Calculated properties

formula  system  functional  remark  quadrupole coupling C_Q of ¹⁷O [MHz]
low-density non-crystalline InGaZnO₄ (mass density 4.75 g/cm³)  O atom (bonded to 1 In, 1 Ga and 1 Zn; 3.62 Å from the defect) at interstitial H (charge -1; as H on metal; nearest metals In at 1.8 Å, Ga at 3.0 Å, Ga at 3.0 Å, In at 3.0 Å and Zn at 3.1 Å)  HSE06 on r2SCAN geometries  such values missed their lab check; a learned potential made the glass; usually not the lowest form at this charge  -4.58